crystal, system, functional, remark, initial-state O 1s core-level binding energy shift relative to the O average in the defect-free film [eV]
amorphous InGaZnO4 of low density (5.24 g/cm³), "O atom (neighbours Ga at 1.81 Å (which has 4 O), Zn at 1.93 Å (4 O), In at 2.04 Å (5 O)), defect-free, quenched sample 5", r2SCAN meta-GGA, not checked against measurements; a learned potential made the glass, -0.74